Simulation summary

formula, space group, system, theory, remark, change in unrelaxed cleavage energy per Cd atom with respect to the pristine crystal [eV], maximum traction under rigid separation [GPa], "peak traction change Δσ_max/σ_max,0 relative to the pure crystal [%]"
cubic Rh (rhodium), Fm-3m, "(111) cleavage with Cd replacing Rh atoms at the fracture plane, 4.0 Cd per nm² or 1 per 4 primitive cells of the plane, neutral cell, cut between atomic planes 2.19 Å apart", r2SCAN, not checked against measurements; r2SCAN probably overstates the clean faces' magnetism, -0.80, 30.3, -12.2